{"compound": "Ni3Fe", "space_group": "I4/mmm", "method": "PBEsol", "density of states within about 0.2 eV of the Fermi level [states/eV per atom]": 0.989, "mean Fermi velocity [10⁵ m/s]": 2.420, "spin polarisation near the Fermi level [%]": -67.18, "largest spin moment on one atom [μB]": 2.741, "energy relative to the R-3m structure [meV/atom]": -59.13, "experimental value": "Ni3Fe (Cu3Au type, Pm-3m): ordered moment = 2.99 μB (for Fe, ordered state)"}